Calculated properties

formula & space group & case & experiment & functional & remark & result \\
\hline
ordered Ga$_{1.5}$Al$_{1.5}$NSb$_{2}$ & P3m1, no. 156 & - & - & GGA-PBEsol & - & energy of formation 0.15 eV/atom \\
ScTiP$_{2}$ & R$\bar{3}$m, no. 166 & - & - & r²SCAN & without LO-TO splitting & top optical phonon 362 cm-1 \\
CsRbSn$_{2}$O$_{3}$ & R$\bar{3}$m, no. 166 & at a pressure of 4.5 GPa & - & r²SCAN & doubtful & mean electronic relative permittivity 4.942; long-wavelength refractive index (mean over directions) 2.223 \\
Zr2FeZn3 & R-3m & - & - & GGA-PBEsol & - & elastic constant C33 218.3 GPa; elastic constant C44 83.06 GPa; highest zone-centre vibration of the computed cell 311.4 cm⁻¹; largest spin moment on one atom 1.729 μB; Poisson's ratio (Hill average) 0.268; longitudinal speed of sound in a polycrystal 5.225 km/s \\
FeNi$_{5}$ & P$\bar{6}$2m, no. 189 & - & - & MACE-MPA-0 (machine-learned potential) & without LO-TO splitting & top optical phonon 274 cm-1 \\
ordered Cd$_{0.4}$Mg$_{0.6}$S$_{0.4}$Te$_{0.6}$ & R3m, no. 160 & +1% (0001) biaxial strain & - & HSE & - & strain normal to the (0001) plane -0.750 % \\
rutile HfO$_{2}$ & P4$_{2}$/mnm, no. 136 & - & HfO2 (monoclinic, P21/c): thermal conductivity = 1.67 W/(m K) (311 K); HfO2 (phase not stated): thermal conductivity = 1.14 W/(m K) (298 to 698 K), thermal conductivity = 1.73 W/(m K) (ceramic, density 9.0 g/cm3) & r²SCAN & doubtful: two programs disagree under PBEsol & mean lattice thermal conductivity at 300 K 28.16 W/(m K); lattice thermal conductivity across the c axis at 300 K 24.58 W/(m K); lattice thermal conductivity along the c axis at 300 K 35.31 W/(m K); mean lattice thermal conductivity at 300 K with a single isotope of each element 28.33 W/(m K) \\
BaAuCd3 & I4mm & - & - & r2SCAN+SOC & - & density of states within about 0.2 eV of the Fermi level 0.581 states/eV per atom \\
TaW$_{2}$Ti & Imm2, no. 44 & - & - & r²SCAN & - & lattice constant a 3.193 Å; lattice constant b 4.530 Å; lattice constant c 9.115 Å; density 15.03 g/cm³; mean distance to the nearest neighbour 2.720 Å; mean distance from Ta to its 14 nearest neighbours 2.964 Å \\
D022 TiAl3 & I4/mmm & - & - & r2SCAN-L & - & volume 15.5 Å³/atom \\
CoPt$_{5}$Ni$_{2}$ & I4/mmm, no. 139 & - & - & r²SCAN & - & energy of formation -0.13 eV/atom \\
HfZrInN & P$\bar{3}$m1, no. 164 & - & - & GGA-PBEsol & - & lowest optical phonon at the zone centre (negative if imaginary) 57.87 cm⁻¹; resistivity from phonons at 300 K (in the basal plane) 27.31 μΩ cm; resistivity from phonons at 300 K (along c) 36.12 μΩ cm; electron-phonon coupling constant λ 0.416; electrons' mean free path at 300 K 7.428 nm \\
NbRhCo2Ni2 & Imm2 & - & - & LDA & doubtful & volume 11.5 Å³/atom \\
LaInC & P4/nmm, no. 129 & - & - & r2SCAN+rVV10 & doubtful & density of states within about 0.2 eV of the Fermi level 0.501 states/eV per atom \\
TlInMo2O8 & P-3m1 & - & - & LDA & - & elastic constant C13 37.96 GPa; elastic constant C33 58.32 GPa; elastic constant C44 7.08 GPa; Poisson's ratio (Hill average) 0.400; longitudinal speed of sound in a polycrystal 3.691 km/s; transverse speed of sound in a polycrystal 1.505 km/s \\
CdBe$_{3}$S$_{3}$Se & Pmm2, no. 25 & ε_[100] = +1.5%, uniaxial & - & GGA-PBEsol & - & volume 17.3 Å³/atom \\
MgHf3C & Pm-3m & - & - & GGA-PBEsol & - & density of states within about 0.2 eV of the Fermi level 0.435 states/eV per atom; shear modulus (Hill average) 97.72 GPa; Young's modulus (Hill average) 237.6 GPa; elastic constant C11 301.2 GPa; elastic constant C12 58.06 GPa; elastic constant C44 84.41 GPa \\
ZnAl$_{4}$Sb$_{4}$S & R3m, no. 160 & - & - & PET-OMat-S (machine-learned potential) & - & lowest optical phonon at the zone centre (negative if imaginary) 36.44 cm⁻¹ \\
AlBAsSb & Pmm2, no. 25 & ε_[001] = +1.5%, uniaxial & - & BEEF-vdW & - & volume 21.6 Å³/atom \\
ordered Cd$_{0.5}$Zn$_{0.5}$S$_{0.875}$Se$_{0.125}$ & P3m1, no. 156 & - & - & PET-OMat-S (machine-learned potential) & - & shear modulus (Hill average) 22.22 GPa; Young's modulus (Hill average) 58.98 GPa; elastic constant C11 85.07 GPa; elastic constant C12 42.35 GPa; elastic constant C13 37.30 GPa; elastic constant C33 110.6 GPa \\
Cs3KRb2Au3F3 & Cm & - & - & r²SCAN & - & lowest optical phonon at the zone centre (negative if imaginary) 25.31 cm⁻¹; mean electronic relative permittivity 3.936; long-wavelength refractive index (mean over directions) 1.984 \\
Mg$_{2}$LaS$_{3}$ & P$\bar{3}$m1, no. 164 & - & - & r²SCAN & - & density of states within about 0.2 eV of the Fermi level 0.292 states/eV per atom \\
CsRbPdH$_{4}$ & Pmmm, no. 47 & - & - & LC-ωPBE & - & bulk modulus 14 GPa \\
Ti3Mg2 & R-3m & -0.8% biaxial strain in the (0001) plane & - & r2SCAN-L & - & density of states within about 0.2 eV of the Fermi level 1.107 states/eV per atom; spin polarisation near the Fermi level -0.20 %; largest spin moment on one atom 0.801 μB \\